Relaxed structures from a DFT study of perovskite BaZrO3 with 2 In for Zr and 1 O vacancy in 8 formula units; lowest arrangement found, stress-free

They can include metastable forms, forms that only their symmetry keeps from distorting, and reference structures, such as a clean host or a free molecule. Many lattices were held, and may come from another functional. Learned potentials proposed many of the starting structures, and made any amorphous part.

A crystal, started in the perovskite structure (Ba8In2Zr6O23), loosely relaxed in PBEsol with the lattice free:
{"group": "Amm2", "cell": {"a": 8.363, "b": 11.806, "c": 11.831}, "sites": [["Ba", "2a", 0, 0, 0.0002], ["Ba", "2a", 0, 0, 0.4905], ["Ba", "2b", 0.5, 0, 0.4927], ["Ba", "2b", 0.5, 0, 0.9923], ["Ba", "4d", 0, 0.2446, 0.2445], ["Ba", "4e", 0.5, 0.2485, 0.7446], ["In", "4c", 0.259, 0, 0.7421], ["O", "2a", 0, 0, 0.2559], ["O", "2b", 0.5, 0, 0.2248], ["O", "2b", 0.5, 0, 0.7199], ["O", "4d", 0, 0.2486, 0.477], ["O", "4e", 0.5, 0.2492, 0.0085], ["O", "8f", 0.2144, 0.1267, 0.6189], ["O", "8f", 0.2358, 0.125, 0.1195], ["O", "8f", 0.2464, 0.125, 0.8705], ["O", "8f", 0.2694, 0.1244, 0.3688], ["Zr", "4c", 0.2527, 0, 0.244], ["Zr", "8f", 0.2468, 0.2496, 0.4945]]}

A crystal, started in the perovskite structure (Ba8In2Zr6O23), relaxed in PBEsol with the lattice free:
{"group": "Pmm2", "cell": {"a": 8.361, "b": 8.374, "c": 8.34}, "sites": [["Ba", "2g", 0, 0.2551, 0.4978], ["Ba", "2g", 0, 0.2559, 0.007], ["Ba", "2h", 0.5, 0.2479, 0.001], ["Ba", "2h", 0.5, 0.2498, 0.5001], ["In", "2e", 0.2597, 0, 0.7481], ["O", "1a", 0, 0, 0.2249], ["O", "1b", 0, 0.5, 0.2676], ["O", "1b", 0, 0.5, 0.7243], ["O", "1c", 0.5, 0, 0.2719], ["O", "1c", 0.5, 0, 0.7104], ["O", "1d", 0.5, 0.5, 0.2227], ["O", "1d", 0.5, 0.5, 0.7727], ["O", "2e", 0.2071, 0, 0.4987], ["O", "2e", 0.2579, 0, 0.0023], ["O", "2f", 0.2278, 0.5, 0.0016], ["O", "2f", 0.2753, 0.5, 0.5002], ["O", "4i", 0.2288, 0.2516, 0.7536], ["O", "4i", 0.2535, 0.2507, 0.2519], ["Zr", "2e", 0.2469, 0, 0.2522], ["Zr", "2f", 0.2467, 0.5, 0.7512], ["Zr", "2f", 0.2525, 0.5, 0.2511]]}

A crystal, started in the perovskite structure (Ba8In2Zr6O23), relaxed in r2SCAN+rVV10 with the lattice free:
{"group": "Pmm2", "cell": {"a": 8.384, "b": 8.397, "c": 8.376}, "sites": [["Ba", "2e", 0.2548, 0, 0.9943], ["Ba", "2e", 0.2549, 0, 0.5039], ["Ba", "2f", 0.248, 0.5, 0.0011], ["Ba", "2f", 0.2489, 0.5, 0.4985], ["In", "2g", 0, 0.2585, 0.251], ["O", "1a", 0, 0, 0.7606], ["O", "1b", 0, 0.5, 0.2659], ["O", "1b", 0, 0.5, 0.7406], ["O", "1c", 0.5, 0, 0.2629], ["O", "1c", 0.5, 0, 0.7417], ["O", "1d", 0.5, 0.5, 0.2394], ["O", "1d", 0.5, 0.5, 0.7638], ["O", "2g", 0, 0.2198, 0.5009], ["O", "2g", 0, 0.2409, 0.9988], ["O", "2h", 0.5, 0.2412, 0.9994], ["O", "2h", 0.5, 0.2643, 0.5004], ["O", "4i", 0.2505, 0.2531, 0.7493], ["O", "4i", 0.251, 0.2298, 0.2488], ["Zr", "2g", 0, 0.2468, 0.7491], ["Zr", "2h", 0.5, 0.2466, 0.2497], ["Zr", "2h", 0.5, 0.2528, 0.7498]]}

A crystal, started in the perovskite structure (Ba8In2Zr6O23), relaxed in LDA with the lattice free:
{"group": "Pmm2", "cell": {"a": 8.287, "b": 8.313, "c": 8.268}, "sites": [["Ba", "2g", 0, 0.2548, 0.4978], ["Ba", "2g", 0, 0.2551, 0.0068], ["Ba", "2h", 0.5, 0.2472, 0.0004], ["Ba", "2h", 0.5, 0.2493, 0.5006], ["In", "2e", 0.2591, 0, 0.7482], ["O", "1a", 0, 0, 0.2245], ["O", "1b", 0, 0.5, 0.2705], ["O", "1b", 0, 0.5, 0.7196], ["O", "1c", 0.5, 0, 0.2728], ["O", "1c", 0.5, 0, 0.7115], ["O", "1d", 0.5, 0.5, 0.2179], ["O", "1d", 0.5, 0.5, 0.7759], ["O", "2e", 0.2067, 0, 0.4993], ["O", "2e", 0.258, 0, 0.002], ["O", "2f", 0.2239, 0.5, 0.0014], ["O", "2f", 0.2792, 0.5, 0.5003], ["O", "4i", 0.2287, 0.2513, 0.7537], ["O", "4i", 0.2539, 0.2506, 0.2521], ["Zr", "2e", 0.2472, 0, 0.2524], ["Zr", "2f", 0.2467, 0.5, 0.7512], ["Zr", "2f", 0.2527, 0.5, 0.251]]}
